LDA run on (110)-oriented WGeSi surface [I4mm, tetragonal], 9.2 Å film (remark: doubtful: it includes the strain energy of another functional's geometry) finished: surface formation energy = 2.30 J m⁻²
HSE06@PBE run on (101)-oriented Bi₂O₂Se surface [I4/mmm, tetragonal], 11.1 Å film finished: calculated E_g^dir = 2.197 eV
PBEsol run on hcp Al [P63/mmc], (10-10) surface, 14.8 Å film finished: surface formation energy = 0.98 J m⁻² [measured: Al (Fm-3m): mean surface energy 1.14 J/m² (in ultra high vacuum or helium)]
PBE+D3(BJ) run on 1T-HfS2 [P-3m1], sheet, 2 layers finished: energy of cleavage = 0.42 J m⁻²
PBEsol run on zincblende GeC (remark: doubtful: it includes the strain energy of another functional's geometry) finished: ΔH_mix from the Fd3̄m end members C and Ge = 432.2 meV per atom
LDA run on (110)-oriented α-MoSi₂ surface [I4/mmm, tetragonal], 6.8 Å film finished: work function φ = 4.45 eV [measured: MoSi2 (I4/mmm): work function 4.5 eV (approximate mid-value of reported values)]
PET-MAD-S 1.6 (machine-learned potential) run on (112̄0)-oriented CuPt-ordered Ga₂AsSb surface, 4.2 Å film finished: surface formation energy = 0.48 J m⁻²
PBE run on (112̄0)-oriented Hg₂SeTe surface [R3m, rhombohedral], 6.9 Å film finished: CBM depth below vacuum = 4.50 eV